DFT results

Al3B5N8 [Cm, No. 8], uniaxial strain ∥ [100]: +2% / HSE06@PBE / computed lowest direct bandgap 4.729 eV
lithium cobaltate [P6_3mc, No. 186] / PBE0 / computed lowest direct bandgap 4.954 eV